DFT results

[HISS] 4H-SiC, H(i)-Si(C) pair, at the k site of the C sublattice, magnetization 0 μB (charge state +1) and 1 μB (charge state 0), metastable geometry in charge state 0 (remark: one charge is never the lowest (negative U); such values missed their lab check): PL band width W(0 K) for hole capture by the 0 state = 0.56 eV